When NaMgAs [P4/nmm, No. 129] (-1.5% uniaxial deformation along [100], cell otherwise fixed) is calculated with HSE06, the calculated minimum vertical band gap is 1.791 eV.
We ran vdW-DF on tetragonal perovskite strontium hafnium oxide (remark: without LO-TO splitting) and found that its highest Γ-point phonon frequency is 786 cm-1.
We ran PET-OMat-S (machine-learned potential) on Be₄La₂YScO₁₀ [P1, No. 1] (-3% [001] uniaxial strain) and found that its atomic volume is 10.9 Å^3/atom.
We ran PET-OMat-S (machine-learned potential) on PtNiGeSi [Pmn2₁, No. 31] ([100]–[010] shear strain: +1.5%) and found that its E_strained − E_unstrained is 0.662 meV atom⁻¹ and its shearing stress (τ) is 0.986 GPa.
We ran GW (G₀W₀@PBE) on AlBN₂ [P3m1, No. 156] (biaxial ε∥ = -2%, (0001) plane) and found that its calculated band-gap energy is 5.29 eV.
We ran PBE on Co₄HfZrSi₄ [C2/m, No. 12] (remark: doubtful: it includes the strain energy of another functional's geometry) and found that its formation energy from the elements is -0.73 eV atom⁻¹.
We ran PBE on AuAg₂Sn [Fm-3m, No. 225] and found that its N(E) within ~0.2 eV of EF is 0.296 states/eV per atom and its mean carrier speed at the Fermi energy is 10.84 10⁵ m/s.
When Al4PAs3 [R3m] is calculated with GFN1-xTB (tight binding), the lowest optical-branch frequency at the BZ center (negative for an imaginary mode) is 40.11 cm-1.